Computed values

crystal; case; theory; remark; result
InGaZnO₄ (amorphous, quench rate = 3 K/ps); "Zn atom (bonded to 4 O; 3.36 Å from the defect) at interstitial H (charge -1; as H on metal; nearest metals Zn at 1.6 Å, Zn at 1.8 Å, Ga at 3.0 Å, Zn at 3.4 Å and Zn at 3.4 Å)"; HSE06 on r2SCAN geometries; "such values missed their lab check; a learned potential made the glass; usually not the lowest form at this charge; includes a lasting rearrangement of the glass"; ⁶⁷Zn quadrupole coupling constant (C_Q) 25.1 MHz
amorphous In-Zn mixed oxide with a molar In-to-Zn ratio of 1:3; "Zn atom (bonded to 4 O; 2.28 Å from the defect) at interstitial H (charge -1; as a hydroxyl; nearest metals Zn at 2.3 Å, Zn at 2.4 Å, Zn at 2.5 Å, Zn at 2.7 Å and Zn at 2.9 Å)"; r2SCAN; "such values missed their lab check; a learned potential made the glass; it may ionize in a larger cell; metals trap two of the electrons, and in HSE06 such forms are almost never as stable as charge +1; includes a lasting rearrangement of the glass"; "⁶⁷Zn quadrupole coupling constant (C_Q) -17.0 MHz; η (EFG) 0.77"
amorphous InGaZnO_x (In/Ga/Zn molar ratio 3/1/2); Zn atom (bonded to 5 O at 1.94 to 2.29 Å), quenched, defect-free, sample ID 2; HSE06 on r2SCAN geometries; "such values missed their lab check; a learned potential made the glass"; ⁶⁷Zn quadrupole coupling constant (C_Q) 26.6 MHz
amorphous InGaZnO_x (In/Ga/Zn molar ratio 2/1/2); "Zn atom (bonded to 4 O; 2.38 Å from the defect) at interstitial H (charge -1; as a hydroxyl; nearest metals Zn at 2.4 Å, Ga at 2.5 Å, Ga at 2.6 Å, In at 2.8 Å and Ga at 2.8 Å)"; HSE06 on r2SCAN geometries; "such values missed their lab check; a learned potential made the glass; the structure isn't a minimum in HSE06; it may ionize in a larger cell; metals trap two of the electrons, and in HSE06 such forms are almost never as stable as charge +1; includes a lasting rearrangement of the glass"; ⁶⁷Zn quadrupole coupling constant (C_Q) 28.3 MHz
amorphous Ga-Zn mixed oxide with a molar Ga-to-Zn ratio of 1:2; Zn atom (bonded to 4 O at 1.92 to 2.04 Å), quenched, defect-free, sample ID 2; HSE06 on r2SCAN geometries; "such values missed their lab check; a learned potential made the glass"; ⁶⁷Zn quadrupole coupling constant (C_Q) 19.3 MHz
amorphous In-Ga-Zn oxide (In:Ga:Zn = 5:1:6); "Zn atom (bonded to 3 O and 1 H; to 4 O without the defect; 1.88 Å from the defect) at an O vacancy holding one H (charge -1; as H on metal; the missing O was bonded to 1 In, 1 Ga and 1 Zn; nearest metals Ga at 1.8 Å, Zn at 2.1 Å, In at 2.7 Å, In at 3.0 Å and Zn at 3.0 Å)"; HSE06 on r2SCAN geometries; "such values missed their lab check; a learned potential made the glass; it may ionize in a larger cell; metals trap two of the electrons, and in HSE06 such forms are almost never as stable as charge +1; includes a lasting rearrangement of the glass"; ⁶⁷Zn quadrupole coupling constant (C_Q) 25.3 MHz
amorphous InGaZnO_x (In/Ga/Zn molar ratio 1/3/6); "Zn atom (bonded to 4 O; 2.70 Å from the defect) at interstitial H (charge +1; as a hydroxyl; nearest metals Zn at 2.5 Å, Zn at 2.7 Å, In at 2.7 Å, Zn at 2.7 Å and Ga at 2.8 Å)"; LAK on r2SCAN geometries; "such values missed their lab check; a learned potential made the glass; includes a lasting rearrangement of the glass"; ⁶⁷Zn quadrupole coupling constant (C_Q) -21.8 MHz
amorphous Ga-Zn oxide (Ga:Zn = 1:1); Zn atom (bonded to 5 O at 1.97 to 2.43 Å), defect-free, quenched sample 1; HSE06 on r2SCAN geometries; "such values missed their lab check; a learned potential made the glass"; ⁶⁷Zn quadrupole coupling constant (C_Q) -8.0 MHz
amorphous InGaZnO_x (In/Ga/Zn molar ratio 1/3/2); Zn atom (bonded to 4 O at 1.89 to 2.07 Å), quenched, defect-free, sample ID 1; HSE06 on r2SCAN geometries; "such values missed their lab check; a learned potential made the glass"; ⁶⁷Zn quadrupole coupling constant (C_Q) 22.5 MHz
amorphous InGaZnO_x (In/Ga/Zn molar ratio 4/2/3); Zn atom (bonded to 3 O at 1.80 to 1.97 Å), quenched, defect-free, sample ID 1; LAK on r2SCAN geometries; "such values missed their lab check; a learned potential made the glass"; ⁶⁷Zn quadrupole coupling constant (C_Q) 52.1 MHz
amorphous In-Ga-Zn oxide (In:Ga:Zn = 1:1:4); "Zn atom (bonded to 4 O; 3.83 Å from the defect) at interstitial H (charge -1; as a hydroxyl; nearest metals Zn at 2.4 Å, Zn at 2.5 Å, Ga at 2.5 Å, Ga at 2.8 Å and In at 3.2 Å)"; r2SCAN; "such values missed their lab check; a learned potential made the glass; it may ionize in a larger cell; metals trap two of the electrons, and in HSE06 such forms are almost never as stable as charge +1; includes a lasting rearrangement of the glass; the sign means little, as η is near 1"; "⁶⁷Zn quadrupole coupling constant (C_Q) 24.1 MHz; η (EFG) 0.91"
amorphous InGaZnO_x (In/Ga/Zn molar ratio 1/1/2); Zn atom (bonded to 4 O at 1.94 to 2.05 Å), quenched, defect-free, sample ID 4; r2SCAN with semicore states; "such values missed their lab check; a learned potential made the glass"; ⁶⁷Zn quadrupole coupling constant (C_Q) 19.1 MHz